First-principles data

Ti grain boundary diffusion along the Σ9 (221)[1-10] symmetric tilt boundary in fcc Rh by r2SCAN (remark: this method missed its lab check) => energy difference between substitutional Ti and the most stable state of Ti there 0.00 eV, ΔE(Ti_Rh–V_Rh) vs. the lowest-energy Ti configuration there 1.40 eV, excess energy of interstitial or interstitialcy Ti over the most favorable Ti state there 1.80 eV
Ti diffusion along the coincidence interface of Ru(0001) with two sheets of graphene, matched at 13:16 surface cells, rotated by 13.9°, graphene strained by -1% and -1% by r2SCAN+rVV10 (remark: the same calculation in r2SCAN missed its lab check; an idealized interface) => energy difference between substitutional Ti and the most stable state of Ti there 0.00 eV, ΔE(Ti_Ru–V_Ru) vs. the lowest-energy Ti configuration there 1.10 eV